First-principles data

## InGaAl8As10 [P1, triclinic]
HSE06 results
theoretical largest energy gap near the Fermi level: 2.033 eV
theoretical HOMO-LUMO energy gap ΔEHL: 2.033 eV

## SiC [I-4m2, tetragonal], neutral point defect Li_i, biaxial ε∥ = +1% on (001), 32 atoms/cell
PBEsol results
theoretical largest energy gap near the Fermi level: 1.031 eV
theoretical HOMO-LUMO energy gap ΔEHL: 0.000 eV
experiment: undoped SiC (2H, P63mc): band gap = 3.2 eV

## LaBi2FeO6 [R3, rhombohedral], neutral point defect V_O (4-fold site), supercell size: 30 atoms
r2SCAN results
theoretical largest energy gap near the Fermi level: 0.635 eV
theoretical HOMO-LUMO energy gap ΔEHL: 0.018 eV

## BaMg2Bi2 [P-3m1], K substituting for Ba, 1 in 6
WC results
theoretical largest energy gap near the Fermi level: 0.480 eV
theoretical HOMO-LUMO energy gap ΔEHL: 0.000 eV

## HfZrSe4 [P-3m1, trigonal]
B3LYP results
theoretical largest energy gap near the Fermi level: 1.219 eV
theoretical HOMO-LUMO energy gap ΔEHL: 1.219 eV

## GaAl4N5 [R3m, rhombohedral]
LDA results
theoretical largest energy gap near the Fermi level: 2.939 eV
theoretical HOMO-LUMO energy gap ΔEHL: 2.939 eV

## magnesite (MgCO3) [R-3c]
PBEsol results
theoretical largest energy gap near the Fermi level: 5.009 eV
theoretical HOMO-LUMO energy gap ΔEHL: 5.009 eV

## SnGeSeTe [R3m, rhombohedral], neutral point defect V_Ge, supercell size: 28 atoms
r2SCAN results
theoretical largest energy gap near the Fermi level: 0.697 eV
theoretical HOMO-LUMO energy gap ΔEHL: 0.000 eV